GGA-PBEsol gives Ba2In2O5 (Ima2) (-1% biaxial strain in the (001) plane) a mean electron effective mass of 0.26 m_e.
SOGGA11 gives Zr2Fe2Cu (C2/c) a density of states within about 0.2 eV of the Fermi level of 1.079 states/eV per atom.
SevenNet-l3i5 (machine-learned potential) predicts that Ba2SbBr (R-3m) (remark: without LO-TO splitting) has a highest zone-center phonon frequency of 97 cm-1.
r²SCAN gives alpha-niobium dioxide a lattice constant a of 13.72 Å, a lattice constant c of 5.992 Å, a density of 5.881 g/cm³, a mean distance to the nearest neighbour of 1.954 Å and a shortest distance from Nb to another atom of 1.922 Å. When it is measured, a = 13.71, c = 5.985 Å (tetragonal, superstructure cell of rutile type) and the density is 5.9 g/cm³ (tetragonal, theoretical density).
GFN1-xTB (tight binding) gives MgBe3Se4 (P-43m) ((001) biaxial strain, ε = +3%) a volume of 19.2 Å³/atom.
GGA-PBEsol gives ZrV2WN2 (I-4m2) a theoretical band gap of 0.00 eV.
GGA-PBEsol predicts that NaZnP (P-6m2) has a hole mass (harmonic mean over directions) of 0.257 m_e, a shear modulus (Hill average) of 22.67 GPa, a Young's modulus (Hill average) of 58.40 GPa, an elastic constant C11 of 150.8 GPa and an elastic constant C12 of 54.05 GPa.
LDA predicts that NiRu (Pm-3m) (on the lattice of NiFe) has a net magnetic moment of 0.00 μB/atom.